With r²SCAN, we obtain for CrO6RhSn (001) (space group P4_2nm, no. 102) (terminated by a half-occupied layer of SnO2, with RhO2 beneath and, on the other side, terminated by a half-occupied layer of SnO2, with CrO2 beneath) an average surface formation energy of 2.07 J m⁻² and a mean tensile surface stress τ (in-plane average) of 1.3 N/m.
With r²SCAN, we obtain for La2Si2Y (001) (space group P4/mbm, no. 127) (terminated by 2 La, with YSi2 beneath and, on the other side, YSi2-terminated, with 2 La beneath) an average surface formation energy of 1.21 J m⁻² and a mean tensile surface stress τ (in-plane average) of 1.7 N/m.
With r²SCAN, we obtain for La3Mg3Y2 (013) (space group Immm, no. 71) (Mg-terminated, with Mg and Mg beneath and, on the other side, Y-terminated, with La beneath) an average surface formation energy of 0.92 J m⁻² and a mean tensile surface stress τ (in-plane average) of 0.9 N/m.
Calculations on NbReSi (101) (space group Ima2, no. 46) (ReSi-terminated, with NbRe beneath and, on the other side, terminated by 2 Si, with 2 Nb beneath) with r²SCAN yield an average surface formation energy of 2.26 J m⁻² and a mean tensile surface stress τ (in-plane average) of 2.0 N/m.
Calculations on B3Mo3Ni (001) (space group Cmcm, no. 63) (Ni-terminated, with MoB beneath and, on the other side, MoB-terminated, with MoB and MoB beneath) with r²SCAN yield an average surface formation energy of 3.44 J m⁻² and a mean tensile surface stress τ (in-plane average) of 3.3 N/m.
With r²SCAN, we obtain for the (001) surface of CaIrSi3 (space group I4mm) (ending in half a plane of Ca over Si and, on the other side, ending in half a plane of Ca over Ir) an average surface formation energy of 1.56 J m⁻² and a mean tensile surface stress τ (in-plane average) of 1.0 N/m.
With r²SCAN, we obtain for Al4LaPd (010) (space group Cmcm, no. 63) (terminated by 2 Al, with Al beneath and, on the other side, Al-terminated, with La beneath) an average surface formation energy of 1.25 J m⁻² and a mean tensile surface stress τ (in-plane average) of 0.2 N/m.
With r²SCAN, we obtain for the (110) surface of SrZrO3 (space group Cmcm) (ending in 2 O over O) an average surface formation energy of 1.30 J m⁻², an offset of occupied surface levels above the VB edge of 0.34 eV and a mean tensile surface stress τ (in-plane average) of 1.3 N/m.